{"compound": "wurtzite ZnO", "space_group": "P63mc", "system": "gap: 4.59, wavelength: 222", "method": "Independent particles on r²SCAN's bands", "absorption onset (α = 1 μm⁻¹) [eV]": 4.59, "long-wavelength refractive index (IPA)": 1.80, "expt.": "refractive index 2.013 (zincite, at 589 nm)"}